DFT results

compound	space group	method	remark	formation energy [eV per atom]
Co1 Cu2	P3̄m1, trigonal	r2SCAN meta-GGA	doubtful: it includes the strain energy of another functional's geometry	0.09
Al1 As1 Sc1 Ta1	Pmmn, orthorhombic	GGA-PBEsol	-	-0.35
Ba2 O6 Ti1 Zr1	Fm3̄m, cubic	GGA-PBEsol	-	-3.34
Hf1 O6 Sr2 Zr1	P4/mmm, tetragonal	GGA-PBE	doubtful: it includes the strain energy of another functional's geometry	-3.47